DFT results

compound & case & method & remark & maximum possible log10 k∞ at 200 °C, k∞ in s⁻¹ & maximum possible log10 k∞ at 300 °C, k∞ in s⁻¹ & maximum possible log10 k∞ at 400 °C, k∞ in s⁻¹ \\
\hline
gas-phase reaction NiBr2 → NiBr + Br & - & a collision-limit estimate on r2SCAN-D4//PBE0-D3(BJ) & not checked against measurements & -22.6 & -15.8 & -11.0 \\
gas-phase reaction [Y(OiPr)3]2 → 2 Y(OiPr)3 & - & a collision-limit estimate on ωB97M-V//PBE0-D3(BJ) & not checked against measurements & -8.4 & -2.8 & 1.1 \\
gas-phase reaction MoCl4(OH) → MoCl4 + OH & - & a collision-limit estimate on PBE0-D3(BJ) & not checked against measurements & -8.8 & -4.3 & -1.2 \\
gas-phase reaction InMe3 → InMe2 + Me & - & a collision-limit estimate on ωB97M(2)//PBE0-D3(BJ) & not checked against measurements & -11.6 & -6.3 & -2.7 \\
the gas-phase reaction [BaH2]2 → 2 BaH2 & - & a collision-limit estimate on CCSD(T)//PBE0-D3(BJ) & not checked against measurements & -6.6 & -2.2 & 0.9 \\
gas-phase reaction AlH3(thf) → AlH3 + THF & thf: tetrahydrofuran & a collision-limit estimate on ωB97M-V//PBE0-D3(BJ) & not checked against measurements & 5.8 & 7.8 & 9.2 \\
the gas-phase reaction AuCl(N2) → AuCl + N2 & - & a collision-limit estimate on ωB97M-V//PBE0-D3(BJ) & not checked against measurements & 6.8 & 8.6 & 9.9 \\
gas-phase reaction Si(NMe2)3(OiPr) → Si(NMe2)2(OiPr) + NMe2 & - & a collision-limit estimate on CCSD(T)//PBE0-D3(BJ) & not checked against measurements & -25.9 & -17.8 & -12.1 \\
gas-phase reaction Zn(tBu)2 → Zn(tBu) + tBu & - & a collision-limit estimate on PBE0-D3(BJ) & not checked against measurements & -3.1 & 1.0 & 3.8 \\
gas-phase reaction ZnCl(SMe) → ZnCl + SMe & - & a collision-limit estimate on r2SCAN-D4//PBE0-D3(BJ) & not checked against measurements & -16.6 & -10.6 & -6.4 \\
the gas-phase reaction Co(acac)(CO)2 → Co(acac)(CO) + CO & acac: acetylacetonato & a collision-limit estimate on ωB97M(2)//PBE0-D3(BJ) & not checked against measurements; a ground state's spin is unsure & 5.7 & 7.7 & 9.1 \\
gas-phase reaction HfCp(NH2)3 → HfCp(NH2)2 + NH2 & - & a collision-limit estimate on ωB97M-V//PBE0-D3(BJ) & not checked against measurements & -28.4 & -20.3 & -14.6 \\
gas-phase reaction BiH2(vinyl) → BiH2 + vinyl & - & a collision-limit estimate on CCSD(T)//PBE0-D3(BJ) & not checked against measurements & -7.6 & -3.1 & 0.1 \\
gas-phase reaction Sr(acac)2 → Sr(acac) + acac & acac: acetylacetonato & a collision-limit estimate on PBE0-D3(BJ) & not checked against measurements & -32.4 & -23.1 & -16.6 \\
the gas-phase reaction SiBr3 → SiBr2 + Br & - & a collision-limit estimate on PBE0-D3(BJ) & not checked against measurements & -8.8 & -4.5 & -1.4 \\
gas-phase reaction AlMe2(OEt) → AlMe(OEt) + Me & - & a collision-limit estimate on PBE0-D3(BJ) & not checked against measurements & -18.6 & -12.2 & -7.7 \\